First-principles data

When V4RhAu3 intermetallic (No. 139) is calculated with r2SCAN, the G_Hill is 101.2 GPa, the Hill Young's modulus EH is 262.2 GPa, the elastic modulus C11 is 404.5 GPa, the elastic modulus C12 is 85.33 GPa, the elastic modulus C13 is 154.7 GPa and the elastic modulus C33 is 323.8 GPa.
When Ta2Nb2GeSi (No. 99) is calculated with PET-OMat-S (machine-learned potential), the G_Hill is 45.32 GPa, the Hill Young's modulus EH is 125.7 GPa, the elastic modulus C11 is 221.7 GPa, the elastic modulus C12 is 217.1 GPa, the elastic modulus C13 is 102.5 GPa and the elastic modulus C33 is 374.8 GPa.
We ran MACE-MPA-0 (machine-learned potential) on MgY3C (magnesium yttrium carbide) (No. 221) and found that its G_Hill is 38.72 GPa, its Hill Young's modulus EH is 96.82 GPa, its elastic modulus C11 is 108.6 GPa, its elastic modulus C12 is 42.62 GPa, its elastic modulus C44 is 43.08 GPa and its isotropic Poisson ratio (VRH) is 0.250.
We ran PET-OMAD-S (machine-learned potential) on ScZrV2P2 (scandium zirconium vanadium phosphide) (No. 107) and found that its G_Hill is 74.05 GPa, its Hill Young's modulus EH is 191.5 GPa, its elastic modulus C11 is 208.3 GPa, its elastic modulus C12 is 169.7 GPa, its elastic modulus C13 is 83.40 GPa and its elastic modulus C33 is 298.0 GPa.